First-principles data

Formula; Symmetry; Case; Functional; Energy given off on taking up H2O [eV per molecule]; Mass that the first step takes up as H2O [%]
NaMnP; P4/nmm, No. 129; species: H2O; r2SCAN; 1.34; 22.1